Calculated properties

Q: What does HSE06 on r²SCAN geometries give for an In atom (bonded to 5 O at 2.07 to 2.23 Å) (the higher in coupling of 2 such) in a-InGaZnO (In:Ga:Zn = 2:1:2) (defect-free, quenched sample 5) (remark: such values missed their lab check, which had only other elements; a learned potential made the glass)?
A: The C_Q(¹¹⁵In) is 286 MHz.